Computed values

BaSr₂Cl₆ (space group P6̄), (0001) plane strained biaxially by -4.5%, remaining dimensions unchanged
functional: HSE06@PBE
calculated E_gap: 6.04 eV

Pb₂SeCTe₅ (space group P3m1), same cell size and shape as Ge₂SeCTe₅
functional: rVV10
mean distance to the closest neighbouring atom: 2.867 Å

beta-H₂CoO₂
functional: LDA+U
DOS spin polarization near E_F: -100 %
max. atomic spin moment m_s: 2.653 μB

TiMoRe₂ (space group Fm3̄m), -1% biaxial strain parallel to (110)
functional: PET-OMat-S (machine-learned potential)
softest optical mode frequency at q = 0 (negative if unstable): 170.1 cm^-1

MnCo₃PbGe₃ (space group R3)
functional: PBEsol
formation energy from the elements: 0.01 eV per atom

CuAu-ordered Ga2PAs (space group P-4m2), +0.8% biaxial strain in the (001) plane
functional: PBE
effective mass of electrons: 0.05 m0

BaPbHfZrO6 (space group Pmmm)
functional: BLYP
remark: doubtful: it includes the strain energy of another functional's geometry
formation energy from the elements: -3.10 eV per atom

Ga₃PAsBi (space group Imm2)
functional: PBE
remark: doubtful: it includes the strain energy of another functional's geometry
formation energy from the elements: -0.17 eV per atom

Pb₃SSeTe (space group P3m1)
functional: PBEsol
remark: without LO-TO splitting
ω_max(Γ): 189 cm^-1

SiGe (space group P3m1), -1% uniaxial strain along [0001]
functional: GW (G0W0 from PBE)
calculated lowest direct bandgap: 1.308 eV

HfSiO₄ (space group P2)
functional: PBEsol
density: 4.550 g cm⁻³
mean distance to the closest neighbouring atom: 1.709 Å
unit-cell edge length a: 5.580 Å
b-axis lattice constant: 5.762 Å
cell length c: 9.345 Å
β (conventional cell): 99.57 deg
measured: HfSiO4 (hafnon (zircon type), I41/amd): density = 6.97 g/cm³

As2S3, sheet, +1% uniaxial strain in its plane, at right angles to a shortest lattice vector
functional: PET-MAD-S 1.6 (machine-learned potential)
strain energy per atom: 0.174 meV per atom
uniaxial stress as force per unit width (positive for tension): 0.102 N/m

Fe₃Co₂Ni (space group P3̄m1)
functional: PBEsol
unit-cell edge length a: 3.959 Å
cell length c: 4.851 Å
density: 8.678 g cm⁻³
mean distance to the closest neighbouring atom: 2.416 Å

Lu₂In₃Sn₃ (space group Pmm2)
functional: PBE
atomic volume: 25.1 Å^3/atom

L12 TaRh₃
functional: vdW-DF-cx
incompressibility: 295 GPa

Sb2SeTe2, sheet, +1.5% biaxial strain in its plane
functional: LDA
remark: without LO-TO splitting
ω_max(Γ): 181 cm^-1